r2SCAN run on TiGeO4 in Cmmm finished: formation energy = -2.6 eV per atom
PBEsol run on Sc2ZrFe4Ru2Sb3 in I4/mmm, tetragonal finished: formation energy = -0.4 eV per atom
r2SCAN run on Fe5OsAl2 in P-4m2, tetragonal finished: formation energy = -0.2 eV per atom
r²SCAN+U+rVV10 run on AgFeO(SeO3) in P2_1/c, monoclinic finished: formation energy = -1.0 eV per atom
r2SCAN run on Si2O3 in R-3c, rhombohedral finished: formation energy = -2.6 eV per atom
r²SCAN+rVV10 run on ZnB4Sb3 in P1, triclinic finished: formation energy = 0.1 eV per atom
r2SCAN run on ScIn4N5 in F-43m, cubic finished: formation energy = -0.2 eV per atom
r²SCAN+rVV10 run on AuSiAs in R3m, rhombohedral finished: formation energy = -0.1 eV per atom